Calculated properties

Zr$_{2}$BN(001) slab in Cmcm, 6.4-Å-thick slab
functional: GGA-PBEsol
work function: 3.4 eV

Ba3Sr2Al5Sn in P-6m2, Hg substituting for Al (4-fold site), 1 in 20
functional: HSE03
electronic density of states near the Fermi level (within about 0.4 eV): 0.368 states/eV per atom

Mg$_{2}$AuAg(110) slab in Fm$\bar{3}$m, 18.5-Å-thick slab
functional: HISS
work function: 4.2 eV

Co2PdAl3 in P4/mmm
functional: SevenNet-l3i5 (machine-learned potential)
Hill shear modulus: 58.32 GPa
modulus of elasticity (Hill average): 158.6 GPa
elastic stiffness coefficient c$_{11}$: 252.9 GPa
elastic stiffness coefficient c$_{12}$: 157.7 GPa
elastic stiffness coefficient c$_{13}$: 160.9 GPa
elastic stiffness coefficient c$_{33}$: 229.8 GPa

Sn$_{5}$CdTe$_{3}$Se$_{3}$ in P1
functional: GGA-PBEsol
average volume per atom: 28 A^3/atom

Pd7CuP2 in I4/mmm
functional: HSE06 hybrid DFT
remark: doubtful: it includes the strain energy of another functional's geometry
formation enthalpy: -0.5 eV/atom

TiCoNiZn(110) slab in F$\bar{4}$3m, 4.1-Å-thick slab
functional: DFT-LDA
remark: doubtful: it includes the strain energy of another functional's geometry
surface formation energy: 2.2 J m-2

Ca2Zn2Bi3 in P-1, neutral Bi interstitial, 28-atom cell, from the pure elements
functional: r2SCAN meta-GGA
defect formation energy: 1.9 eV